Calculated properties

r2SCAN+SOC run on Ba2MgZn3Si4 (space group P-4m2), point defect Ga_Zn (4-fold site), 1 in 12 finished: DOS within ~0.4 eV of EF = 0.215 states/eV per atom
DFT-PBEsol run on La3Rh2In2Ga (space group Amm2) finished: DOS within ~0.4 eV of EF = 0.750 states/eV per atom, G_Hill = 24.00 GPa, isotropic Young's modulus in the Voigt–Reuss–Hill (VRH) scheme = 64.63 GPa, maximum zone-centre phonon frequency ω_max of the modelled cell = 163.0 cm-1, mixing enthalpy with respect to P-62m La3Rh2In3 and P-62m La3Rh2Ga3 = 0.344 meV per atom, VRH Poisson's ratio = 0.346
r2SCAN-L run on Sc7CBr12 (space group R3) finished: DOS within ~0.4 eV of EF = 0.409 states/eV per atom
DFT (r2SCAN) run on epsilon-titanium(II) oxide (remark: doubtful: the average over energy may be far from the value at the Fermi level itself, and can even change the other way) finished: DOS within ~0.4 eV of EF = 0.191 states/eV per atom